Calculated properties

We ran LDA on r2SCAN+rVV10 geometries on an unsupported (011) thin film of polar orthorhombic HfO2 (space group Pmn21) with a thickness of 5 metal-atom layers (indexed on a 3.4 × 5.1 × 3.8 Å cell, at -3% biaxial strain, bare, faces named by its polarization as cut) (remark: not checked against measurements) and found that its relative energy of the identically strained bulk counterpart (unstrained monoclinic P21/c bulk taken as zero) is 138.7 meV per cation.